First-principles data

Formula & Symmetry & Theory & Result \\
\hline
orthorhombic gallium iron oxide & - & r2SCAN+U & m$_e$* along a 5.4 m0; electron effective mass along [001] 19 m0; electron effective mass along the b axis 31 m0 \\
LiCu$_3$TiSe$_4$ & P$\bar{4}$3m & r²SCAN & calculated smallest direct gap 1.90 eV \\